At the DFT (r2SCAN) level, a (10-10) slab of rhombohedral Sc4RhCu2Ga in R-3m (5.3 Å slab) shows a mean distance to the closest neighbouring atom of 2.631 Å, an extent of the slab's atomic coordinates along the surface normal of 4.166 Å and a shortest interatomic contact of 2.542 Å.

According to hybrid DFT (HSE06), a (100) slab of monoclinic PtPd2Ag6 in C2/m (16.9 Å slab) has a N(E) within ~0.2 eV of E_F of 0.227 states/eV per atom.

According to hybrid DFT (HSE06), a (010) slab of monoclinic Ga2AlBAs4 in Cm (3.8 Å slab) has a calculated bandgap energy of 2.24 eV.

At the optB88-vdW level, a sheet of RuI3 in R-3 (3 layers) shows a cleaving energy of 0.32 J/m².

According to DFT (PBEsol), the (001) surface of MoPd12 in Im-3 (3.7 Å film) has a WF of 4.92 eV.

According to DFT (r2SCAN), Nb substituting for Sc (site 2 of 2) in Sc8GeAs5 in I-4 (1 in 16) has a lattice constant a of 8.149 Å, a length of lattice vector c of 8.137 Å, an avg. dopant–NN distance (9 neighbors) of 2.886 Å and a change in average atomic volume of -1.011 %.

At the r²SCAN+D3(BJ) level, Se substituting for Te in ZnSb2Te in R3m (1 in 7) shows a lattice constant a of 4.211 Å, a length of lattice vector c of 24.00 Å, an avg. dopant–NN distance (3 neighbors) of 2.414 Å and a change in average atomic volume of -1.073 %.

At the DFT (PBEsol) level, a lutetium atom occupying a bismuth lattice site (LuBi) in α-bismuth iron oxide (1-in-8 replacement) shows a substitution energy E_sub of -5.44 eV.

According to optPBE-vdW, monoclinic dysprosium orthoniobate has a largest on-site spin moment of 4.840 μB.

According to HSEsol, the (001) surface of Ag3Al in C2/c (11.7 Å film) has a N(E) within ~0.2 eV of E_F of 0.250 states/eV per atom.

According to hybrid DFT (HSE06), a (11-20) slab of hexagonal FrZnAs in P-6m2 (6.4 Å slab) has a calculated direct band gap of 1.548 eV.

According to DFT (PBEsol), monoclinic Ba3Pt7Ga2 in C2/m (remark: doubtful: it relaxed to a cell whose proportions differ from the given one's by over 8%) has an enthalpy of formation of -0.80 eV per atom.